First-principles data

* NaBaAgSnTe3S (P1): r2SCAN meta-GGA V/N 33.0 Å3/atom
* Cs2Pd2PtSe4 (Fmmm), -1.5% biaxial strain in the (010) plane: PBE0 calculated band gap Eg 2.54 eV